1. AlN(0001) with a 3:4 ratio of adsorbed F to top-layer Al, surface Al atom (bonded to F and 3 N; 1.7 Å below the adsorbate-free surface's top heavy atom) beside intact adsorbed HNMe2, adsorbed at an areal density of 1.00/nm²: r2SCAN+rVV10 (remark: the slab has an unscreened polarization field; a bond of the surface opens) bond distance R(Al–F) 1.66 Å, minimum bond distance r_min(Al–N) 1.90 Å, maximum Al–N bond length 1.93 Å